Simulation summary

According to r2SCAN+rVV10, t-phase (P42/nmc) Hf0.5Zr0.5O2 with an uncompensated O-vacancy concentration of 3.12% of O sites (clamped to the polar phase's (001) plane at -2% biaxial strain, in its own lowest orientation, one quasi-random Hf16Zr16O62 cell) has a Hf effective coordination number of 6.5, a mean bond length around Hf of 2.130 Å, a Zr effective coordination number of 6.4, a mean bond length around Zr of 2.153 Å, an O effective coordination number of 3.3 and a mean bond length around O of 2.140 Å.
According to r2SCAN, S on O's site next to Ta on Hf's site in monoclinic HfO2 [P21/c] (in its lowest form at each charge) (remark: the supercell may bias an open shell's anisotropy; not checked against measurements) has a lowest principal elastic dipole moment at charge 0 (positive sign: defect expands the lattice) of -3.4 eV, a second-largest principal component of the elastic dipole tensor for charge state 0 (positive if the defect expands the lattice) of 4.8 eV and a P_1 in the 0 charge state (elastic dipole principal values ordered P_1 ≥ P_2 ≥ P_3, positive for dilatation of the crystal) of 18.8 eV.
According to r2SCAN, an isolated Co atom dissolved in compacted a-SiO2 (charge 0, mean over cells) (remark: not checked against measurements; the glass is a bond-switching model; an electronic state is unsure) has an effective migration barrier over 10 Å, measured from the lowest site of 1.76 eV.
At the r2SCAN level, an O atom (neighbours Ga at 1.82 Å (which has 3 O), Zn at 1.93 Å (5 O), Zn at 1.94 Å (4 O); 2.26 Å from the defect) at an O vacancy holding one H (charge 0; as H on metal; the missing O was bonded to 2 Ga and 2 Zn; nearest metals Ga at 1.8 Å, Zn at 1.8 Å, Zn at 2.5 Å, Ga at 2.6 Å and Zn at 3.3 Å) in a-InGaZnO (In:Ga:Zn = 1:1:4) (remark: a learned potential made the glass; it may ionize in a larger cell; this form is never the stable one in HSE06) shows an integrated s spin density within the atom's PAW sphere of 0.004 electrons and a p-orbital spin population in the atom's PAW sphere of 0.082 electrons.
According to r2SCAN, Br migration by the interstitial mechanism in CoSi [P213] (on the way Br takes a site of Co and pushes that atom out, at the highest saddle for diffusion in three dimensions, Br next to 2 Co and 3 Si, host Co/Si displaced off the lattice sites) has a closest Br-Co contact of 2.04 Å, a closest Br-Si contact of 2.19 Å, a Br offset from the closest perfect-lattice Co position (a vacancy) of 1.27 Å and a shortest Br–V_Si distance of 1.5 Å.
At the r2SCAN+rVV10 level, the reaction Ga* + Cl* + Hdmae(g) → Ga(dmae)* + HCl(g) (dmae = 2-dimethylaminoethoxide) at a top Ga atom (originally bonded to 3 N and 2 Cl) on GaN(0001) with three Cl for every four top Ga atoms (1.05 nm² cell) (remark: not checked against measurements; the polar slab has an unscreened field) shows a reaction energy of the ligand uptake step of 0.10 eV.
According to r2SCAN+rVV10, one Ar atom in amorphous Y2O3 (at one cell's bottleneck, centred 1.69 Å from the nearest atom of the undisturbed glass, closest contact Ar to O 2.68 Å, at the transition state) (remark: a learned potential made the glass; bonds of the glass change; what the saddle joins is unconfirmed; a lower path may be missing; the top is approximate, as no saddle converged) has a QTAIM charge of Ar of -0.07 e, a max. atomic displ. (host atoms) of 1.33 Å, a distortion energy of the glass matrix of 2.42 eV and a residual strain energy E_strain after removing the gas of 0.56 eV.
According to r2SCAN, an O atom (bonded to 2 In and 2 Zn; 3.12 Å from the defect) at an O vacancy (charge 0; the missing O was bonded to 2 In and 2 Zn; nearest metals In at 1.4 Å, Zn at 1.7 Å, In at 2.6 Å, Zn at 2.7 Å and Zn at 3.0 Å) in a-In-Zn-O (cation ratio In:Zn = 1:1) (remark: not checked against measurements; a learned potential made the glass; it may ionize in a larger cell; with the core hole its sign may differ) has an O 1s binding energy shift without final-state effects, relative to the O average in the defect-free film of 0.28 eV and an initial-state O 1s core-level binding energy shift relative to the same atom in the defect-free structure of 0.09 eV.
At the transition-state theory with Eckart tunneling on r2SCAN-D4//ωB97X-D3(BJ) level, the gas-phase proton-transfer reaction GeH2(OCH3)2 + CH3OH → GeH(OCH3)3 + H2 (remark: the same calculation in ωB97M-V missed its lab check on rates) shows a base-10 logarithm of the limiting high-pressure rate constant k_∞ in cm³ molecule⁻¹ s⁻¹ at 100 °C of -31.1, a base-10 logarithm of the limiting high-pressure rate constant k_∞ in cm³ molecule⁻¹ s⁻¹ at 200 °C of -27.7, a base-10 logarithm of the limiting high-pressure rate constant k_∞ in cm³ molecule⁻¹ s⁻¹ at 300 °C of -25.4 and a base-10 logarithm of the limiting high-pressure rate constant k_∞ in cm³ molecule⁻¹ s⁻¹ at 400 °C of -23.7.
At the PBEsol on r2SCAN geometries level, vacancy-assisted Hf migration in AlIr [Pm-3m] (on Al's site, paired with a vacancy of Al) (remark: not checked against measurements) shows a solute–vacancy binding enthalpy at 0 K (positive when the pair is bound) of 0.15 eV.
According to rev-vdW-DF2, SiH2SiH2SiH2(a) → SiH2SiH2(a) + SiH2(a) at the Si-terminated Mo5Si3(110) surface (remark: not checked against measurements) has a ΔE_r (each adsorbed species calculated separately) of 0.22 eV.
At the r2SCAN+rVV10 level, the reaction Ge-H* + Si2Cl6 → Ge-Si(SiCl3)Cl2* + HCl (ligand exchange on a hydrogen-ended surface; SiCl3 = trichlorosilyl) on Ge(100)-(2×1)-H with singly H-terminated dimer atoms (1.28 nm² cell) (remark: not checked against measurements) shows an activation energy from the adsorbed state of 1.68 eV, a saddle-point energy relative to the separated reactants of 1.18 eV, a reverse barrier from the adsorbed products of 1.08 eV and an effective energy barrier including the desorption step (largest climb from any state to any later state) of 1.68 eV.
According to PBEsol, polar orthorhombic (Pca21) HfO2 with Mg on 6.25% of the cation sites and Nb on 12.5% of the cation sites (stress-free, one quasi-random Hf26Nb4Mg2O64 cell, uniform polarization reversal with the polar and spacer layers swapping roles) (remark: the same calculation in r2SCAN+rVV10 missed its lab check; real films switch at far lower fields) has an intrinsic E_c from the steepest slope of the path (forward) of 10.0 MV/cm and an intrinsic coercive field for backward switching, from the steepest slope of the energy path of 13.1 MV/cm.
At the HSE06 on r2SCAN geometries level, a Ga atom (neighbours O at 1.87, 1.89 and 1.92 Å; H at 1.68 and 1.79 Å; nearest metal Ga at 3.15 Å; 1.59 Å from the defect) at an O vacancy holding two H (charge 0; as two H on metals; the missing O was bonded to 2 In and 2 Ga; nearest metals Ga at 1.6 Å, Ga at 1.9 Å, In at 2.9 Å, In at 3.4 Å and In at 3.5 Å) in a-InGaZnO (In:Ga:Zn = 3:2:1) (remark: such values missed their lab check; a learned potential made the glass; includes a lasting rearrangement of the glass) shows a ⁷¹Ga quadrupolar coupling constant C_Q of -9.4 MHz and an asymmetry η_Q of the quadrupole coupling tensor of 0.60.
At the HSE06 + transition-state theory with a kT/h prefactor level, a Ge dangling bond (backed by three Ge) near the interface of GeO2 on Ge(001) (1.5 Å into the Ge from interface 2, total charge 0, reaction: Ge• + NH3 → Ge-NH2 + H) (remark: one path at one site in one model; the bonds that change differ from those named; the released atom ends up bonded, not free; an end point may not be fully relaxed; may include a change elsewhere in the stack; not checked against measurements) shows a log₁₀ of the forward reaction rate (s⁻¹) including zero-point energy at 125 °C of -2.7, a log₁₀ of the forward reaction rate (s⁻¹) including zero-point energy at 400 °C of 3.9, a log10 of the backward rate constant in s⁻¹, including ZPE correction, at 125 °C of -0.4 and a log10 of the backward rate constant in s⁻¹, including ZPE correction, at 400 °C of 5.3.
According to rev-vdW-DF2 on r2SCAN+rVV10 geometries, one triplet O2 molecule in Al3O3N with an amorphous structure (at one cell's bottleneck, centred 1.4 Å from the nearest atom of the undisturbed glass, closest contact O to Al 1.93 Å) (remark: not checked against measurements; a learned potential made the glass; bonds of the glass change; the search can miss sites where the gas takes an electron or reacts; for the intact gas, which may also react with the glass; the gas reacts beyond the saddle; the gas is partly an ion, which semilocal DFT favours; some of the gas's spin passes to the glass; a lower path may be missing) has an activation energy of permeability (peak of the lowest-barrier path across the glass, gas-phase reference) of 4.72 eV and a diffusion activation energy E_D (maximum along the most favourable pathway through the glass, measured from the most stable site) of 3.43 eV.